DFT results

We ran TPSS on Zr2HfN3 [C2/m, No. 12] and found that its electronic density of states near the Fermi level (within about 0.4 eV) is 0.323 states/eV per atom.

When Al5HfCaSb5 [Cm, No. 8] (+1% biaxial strain parallel to (010), zero out-of-plane strain) is calculated with DFT-PBE, the electronic density of states near the Fermi level (within about 0.4 eV) is 0.426 states/eV per atom.

When TaMn4Al8 [I4/mmm] is calculated with DFT-PBE, the electronic density of states near the Fermi level (within about 0.4 eV) is 0.724 states/eV per atom.

We ran r2SCAN+rVV10 on boron carbide (B13C2) (+1.5% biaxial strain parallel to (10-10), zero out-of-plane strain) and found that its electronic density of states near the Fermi level (within about 0.4 eV) is 0.202 states/eV per atom.

When MoW2NbS8 [P3m1, No. 156] (-0.5% (0001) biaxial strain) is calculated with DFT (LDA), the electronic density of states near the Fermi level (within about 0.4 eV) is 0.198 states/eV per atom.

When Al2Zn3Ge3N8 [Cmm2, No. 35] (+1.5% (001) biaxial strain) is calculated with DFT-PBEsol, the electronic density of states near the Fermi level (within about 0.4 eV) is 0.022 states/eV per atom, the elastic strain energy is 3.332 meV atom⁻¹ and the half-trace of the in-plane stress tensor (compression negative) is 3.288 GPa.

We ran DFT-PBEsol on Fe7VB4 [Cmm2, No. 35] and found that its electronic density of states near the Fermi level (within about 0.4 eV) is 0.961 states/eV per atom, its spin polarization P close to the Fermi level is 1.09 % and its largest local spin magnetic moment μ_spin is 1.695 μB.

We ran PW91 on ReMo2WS8 [P-6m2, No. 187] and found that its electronic density of states near the Fermi level (within about 0.4 eV) is 0.252 states/eV per atom.

We ran DFT (r2SCAN) on Ta2V2GeSi7 [Imm2] and found that its electronic density of states near the Fermi level (within about 0.4 eV) is 0.337 states/eV per atom.

When Ni8Ge3Si5 [Pm, No. 6] (-2.25% biaxial strain parallel to (001), zero out-of-plane strain) is calculated with DFT (LDA), the electronic density of states near the Fermi level (within about 0.4 eV) is 0.278 states/eV per atom.

When MoTi2Hf3N6 [Pm, No. 6] (-2.4% biaxial strain parallel to (010), zero out-of-plane strain) is calculated with optB88-vdW, the electronic density of states near the Fermi level (within about 0.4 eV) is 0.373 states/eV per atom.

When WVO5 [Pmc2_1, No. 26] is calculated with PBE+U, the electronic density of states near the Fermi level (within about 0.4 eV) is 0.289 states/eV per atom.

We ran optB88-vdW on Co5C8 [F-43m, No. 216] (remark: doubtful) and found that its electronic density of states near the Fermi level (within about 0.4 eV) is 0.592 states/eV per atom.

We ran DFT-PBEsol on Fe2CoNiB4 [Pm] and found that its electronic density of states near the Fermi level (within about 0.4 eV) is 0.565 states/eV per atom, its spin polarization P close to the Fermi level is -34.44 % and its largest local spin magnetic moment μ_spin is 0.778 μB.

We ran DFT-PBE on Al6NP3Sb2 [P3m1, No. 156] and found that its electronic density of states near the Fermi level (within about 0.4 eV) is 0.094 states/eV per atom.

We ran WC on CoPt3Si4 [P2_1/m, No. 11] (+3% (010) biaxial strain) and found that its electronic density of states near the Fermi level (within about 0.4 eV) is 0.278 states/eV per atom.

When pyrite-type platinum dibismuthide [Pa-3, No. 205] is calculated with DFT (r2SCAN), the electronic density of states near the Fermi level (within about 0.4 eV) is 0.330 states/eV per atom.

When WTiAl10 [P312] (-1% uniaxial strain along [0001]) is calculated with DFT-PBE (remark: doubtful), the electronic density of states near the Fermi level (within about 0.4 eV) is 0.469 states/eV per atom.

When MoNb2O6 [P4_2/mnm, No. 136] is calculated with DFT-PBEsol, the electronic density of states near the Fermi level (within about 0.4 eV) is 0.396 states/eV per atom.

When InAlTi6C2 [Pmma, No. 51] (+1.5% (100) biaxial strain) is calculated with DFT (LDA), the electronic density of states near the Fermi level (within about 0.4 eV) is 0.705 states/eV per atom.

We ran PBE+D3(BJ) on Ti4S4SeTe3 [Pm, No. 6] (at the lattice parameters of Mo4S4SeTe3) and found that its electronic density of states near the Fermi level (within about 0.4 eV) is 0.600 states/eV per atom.

We ran MS2 on Mo3TaSeTe7 [P3m1, No. 156] (remark: doubtful) and found that its electronic density of states near the Fermi level (within about 0.4 eV) is 0.282 states/eV per atom.

When Hf5NbC3N3 [P3m1] is calculated with rSCAN, the electronic density of states near the Fermi level (within about 0.4 eV) is 0.243 states/eV per atom.

When Zn5Pt5Li2 [Cmm2, No. 35] (-1.5% (001) biaxial strain) is calculated with DFT-PBE, the electronic density of states near the Fermi level (within about 0.4 eV) is 0.339 states/eV per atom.